| Compound | Case | Functional | Remark | ⁷¹Ga NMR quadrupolar coupling parameter C_Q [MHz] |
|---|---|---|---|---|
| a-InGaZnO4 | Ga atom (bonded to 5 O; 2.91 Å from the defect) at an O vacancy holding two H (charge +2; as one H on metal and a hydroxyl; the missing O was bonded to 2 In and 1 Zn; nearest metals In at 2.0 Å, In at 2.3 Å, Zn at 2.7 Å, Ga at 3.4 Å and Ga at 3.6 Å) | HSE06 on r²SCAN geometries | such values missed their lab check; a learned potential made the glass; the structure isn't a minimum in HSE06 | 7.7 |
| a-Ga2O3 | Ga atom (bonded to 5 O; 3.06 Å from the defect) at interstitial H (charge +1; as a hydroxyl; nearest metals Ga at 2.5 Å, Ga at 2.7 Å, Ga at 2.8 Å, Ga at 2.8 Å and Ga at 2.8 Å) | HSE06 on r²SCAN geometries | such values missed their lab check; a learned potential made the glass; the sign means little, as η is near 1 | 11.1 |
| amorphous In-Ga-Zn oxide (In:Ga:Zn = 1:3:2) | Ga atom (bonded to 5 O at 1.89 to 2.03 Å), defect-free, quenched sample 1 | LAK on r²SCAN geometries | such values missed their lab check; a learned potential made the glass; the sign means little, as η is near 1 | 13.9 |